DFT results

Within PBE, orthorhombic Ge2 Pb1 Sn1 (Pmm2) (uniaxially strained by -1.6% along [001]) is found to have a lattice parameter a of 4.391 Å, a unit-cell edge length b of 4.495 Å, a unit cell dimension c of 6.359 Å, a mass density of 6.234 g/cc, an average nearest-neighbor distance of 2.658 Å and a shortest center-to-vertex distance in the Sn coordination polyhedron of 2.705 Å.